Calculated properties

compound & theory & remark & result \\
\hline
a-ZrO$_2$–TiO$_2$ (66 mol% ZrO$_2$, 34 mol% TiO$_2$) & r2SCAN with HSE06's shift & a learned potential made the glass & theoretical Tauc gap 4.35 eV; refractive index at a wavelength of 633 nm 2.250 \\
a-SiO$_2$–Al$_2$O$_3$–La$_2$O$_3$ (66.7 mol% SiO$_2$, 23.3 mol% Al$_2$O$_3$, 10 mol% La$_2$O$_3$) & DFT (r2SCAN) & a learned potential made the glass & static dielectric constant 8.38 \\
a-In$_2$O$_3$–HfO$_2$–Ga$_2$O$_3$ (66.4 mol% In$_2$O$_3$, 27.6 mol% HfO$_2$, 6 mol% Ga$_2$O$_3$) & r2SCAN+rVV10 & a learned potential made the glass & density ρ 7.149 g/cm^3; E 107 GPa; ⟨CN_cation⟩ 5.57; average bond length 2.131 Å; formation energy -2.14 eV/atom \\
amorphous Al59Zr26Hf10Y5 oxynitride with 22% N & r2SCAN+rVV10 & a learned potential made the glass & density ρ 4.842 g/cm^3; E 157 GPa; ⟨CN_cation⟩ 5.19; average bond length 1.995 Å; formation energy -2.95 eV/atom \\
a-Al$_{0.55}$La$_{0.45}$O$_{1.04}$N$_{0.31}$ & DFT (r2SCAN) & a learned potential made the glass & static dielectric constant 18.8 \\
amorphous Ge22Si14Te64 & r2SCAN with HSE06's shift & a learned potential made the glass; this method failed a lab check: Tauc gap, between like materials & theoretical Tauc gap 0.659 eV \\
a-Ge$_{13}$Se$_{75}$S$_{12}$ (at.%) & r2SCAN+rVV10 & a learned potential made the glass & density ρ 3.982 g/cm^3; E 12.4 GPa; average CN 2.26; average bond length 2.340 Å; formation energy -0.0341 eV/atom \\
a-In$_7$Ge$_{11}$Se$_{82}$ (at.%) & r2SCAN with HSE06's shift & a learned potential made the glass & refractive index at a wavelength of 1550 nm 2.665 \\
a-Al$_{0.47}$Si$_{0.28}$B$_{0.25}$O$_{1.21}$N$_{0.28}$ & r2SCAN with HSE06's shift & a learned potential made the glass & theoretical Tauc gap 5.89 eV; refractive index at a wavelength of 633 nm 1.627 \\
amorphous Ta75Al25 oxide & r2SCAN with HSE06's shift & a learned potential made the glass & theoretical Tauc gap 4.73 eV; refractive index at a wavelength of 633 nm 2.006 \\
a-Ga$_6$Ge$_{50}$Te$_{44}$ (at.%) & r2SCAN+rVV10 & a learned potential made the glass & density ρ 5.472 g/cm^3; E 37.7 GPa; average CN 3.19; average bond length 2.642 Å; formation energy 0.0365 eV/atom \\
a-Ge$_{19}$Te$_{74}$S$_7$ (at.%) & r2SCAN+rVV10 & a learned potential made the glass & density ρ 5.242 g/cm^3; E 17.8 GPa; average CN 2.47; average bond length 2.661 Å; formation energy 0.0532 eV/atom \\
amorphous Si58Mg37Zr5 oxide & r2SCAN with HSE06's shift & a learned potential made the glass & theoretical Tauc gap 5.88 eV; refractive index at a wavelength of 633 nm 1.588 \\
a-SiO$_2$–ZrO$_2$–CaO–B$_2$O$_3$ (54.9 mol% SiO$_2$, 24.9 mol% ZrO$_2$, 16.6 mol% CaO, 3.6 mol% B$_2$O$_3$) & r2SCAN with HSE06's shift & a learned potential made the glass & theoretical Tauc gap 5.80 eV; refractive index at a wavelength of 633 nm 1.686 \\
amorphous Zn44Si29In27 oxide & r2SCAN+rVV10 & a learned potential made the glass & density ρ 4.997 g/cm^3; E 94.9 GPa; ⟨CN_cation⟩ 4.56; average bond length 1.954 Å; formation energy -2.12 eV/atom \\
a-Al$_2$O$_3$–SiO$_2$–TiO$_2$ (43.9 mol% Al$_2$O$_3$, 48.9 mol% SiO$_2$, 7.2 mol% TiO$_2$) & a learned potential & - & density ρ 2.663 g/cm^3; total atomic number density 77.85 atoms/nm³; ⟨CN_cation⟩ 4.277 \\